DFT results

compound; symmetry; functional; result
V2Pd2Pt; Cmmm; DFT (r2SCAN); magnitude of ms(V) with SOC 1.24 μB
Ba₂CaBi₂CuF₁₄; C2/c, monoclinic; r2SCAN+U; "magnitude of ms(Cu) with SOC 0.80 μB; net spin moment with SOC 1.00 μB per formula unit"
Hf3Ti2Al3; P63/mcm; DFT (r2SCAN); magnitude of ms(Ti) with SOC 0.55 μB
TlWBr3Cl3; Cm; r2SCAN+U+rVV10; magnitude of ms(W) with SOC 0.63 μB
rubidium lead plutonium selenide Rb₃PbPu₃Se₈; R-3m, rhombohedral; r2SCAN+rVV10; "magnitude of ms(Pu) with SOC 4.21 μB; net spin moment with SOC 12.58 μB per formula unit"
sodium calcium mercury fluoride Na₂CaHgF₈; P2/m, monoclinic; DFT (r2SCAN); magnitude of ms(Hg) with SOC 0.48 μB
neptunium cobalt beryllium phosphide NpCoBeP₂; I-4m2, tetragonal; DFT (r2SCAN); "magnitude of ms(Np) with SOC 3.25 μB; net spin moment with SOC 3.40 μB per formula unit"
BaOs(PO4)2; C2/m; DFT (r2SCAN); magnitude of ms(Os) with SOC 0.92 μB
strontium ruthenium iridium oxide Sr₈RuIr₃O₁₆; I-4, tetragonal; DFT (r2SCAN); "magnitude of ms(Ru) with SOC 1.21 μB; magnitude of ms(Ir) with SOC 0.00 μB"
francium ruthenium oxide Fr₄RuO₄; I4/m, tetragonal; r2SCAN+rVV10; magnitude of ms(Ru) with SOC 1.01 μB
BaLaMnSnO₆; Cm, monoclinic; r2SCAN+U; "magnitude of ms(Mn) with SOC 3.36 μB; net spin moment with SOC 4.00 μB per formula unit"
thallium silver manganese bromide TlAgMn₂Br₈; P-3, trigonal; r2SCAN+U+rVV10; "magnitude of ms(Ag) with SOC 0.36 μB; magnitude of ms(Mn) with SOC 4.26 μB; net spin moment with SOC 8.03 μB per formula unit"